DFT results

Task: estimate the r²SCAN+rVV10 result for SiSe (Cmc2₁, No. 36).
Answer: calculated smallest direct gap 0.77 eV

Task: estimate the r2SCAN result for Pb₇Ni₈InI₈O₄₈ (P1, No. 1) (remark: the magnetic order is undecided).
Answer: magnetization M 0.1 μB per atom

Task: estimate the r2SCAN result for CrPd₈ (I4/mmm, No. 139).
Answer: formation enthalpy -0.1 eV/atom

Task: estimate the r2SCAN result for GdCu₂O₄ (C2/c, No. 15).
Answer: calculated smallest direct gap 0.48 eV

Q: What does derived from HSE06, and from the study of doping limits (r²SCAN, against HSE06's band edges) give for CuGa₅Se₈ (C2, No. 5)?
A: The energy span from the hole-doping limit to the electron-doping limit is 1.08 eV.

Task: estimate the HSE06, as a correction to r²SCAN+rVV10 result for the (100) facet of Ag₂CdGeTe₂Se₂ (C2, No. 5).
Answer: HSE06 ionization potential 5.17 eV and EA (HSE06, most stable surface) 4.30 eV

Task: estimate the r²SCAN+rVV10 result for inverse trirutile Cr₂TeO₆.
Answer: elastic shear modulus 115 GPa and elastic modulus (E) 296 GPa

Q: What does r²SCAN (on a learned potential's structures, which DFT didn't relax again where its forces were small, with any size correction from that potential's own relaxations) give for Ga₂Al₄O₉ (P3̄c1, No. 165) (ion: O, by: vacancy, directions: 1)?
A: The O vacancy migration barrier along the lowest-energy path is 1.48 eV.

Q: What does the study of a defect (r²SCAN+rVV10, against HSE06's band edges) give for Fe incorporated on the Cd sublattice (Fe_Cd) in Ag₂CdSnSeS₃ (Cm, No. 8)?
A: The formation energy of the defect with the Fermi level at mid-gap, under growth conditions that favour it is 0.40 eV.

Task: estimate the r²SCAN+rVV10 result for the (110) facet of CeRh₃B (Pm3̄m, No. 221).
Answer: workfunction 3.7 eV

Task: estimate the PBEsol result for the (210) facet of Nb₆RhAu (Pm3̄, No. 200).
Answer: workfunction 4.2 eV

Task: estimate the PBEsol result for W₂Si (Fddd, No. 70).
Answer: elastic shear modulus 156 GPa and elastic modulus (E) 398 GPa